{"formula": "amorphous Hf2Si2O5N2", "case": "reaction Hf-N + H2O → Hf-OH + H-N of one molecule with one Hf-N bond, at one 2.08 Å bond picked as typical, with the attacked Hf bonded to 5 O and 2 N, and the leaving N to 1 Si and 2 Hf at angles of 106° and 122° to the bond, with the molecule beside it, before it reacts", "xc": "r2SCAN+rVV10", "remark": "a learned potential made the glass; other bonds change too", "net atomic charge on the attacked Hf (Bader) [e]": 2.56, "q_Bader(leaving N) [e]": -1.95, "partial charge (Bader) on the molecule's O [e]": -1.32, "Bader charge of the transferred hydrogen [e]": 0.62}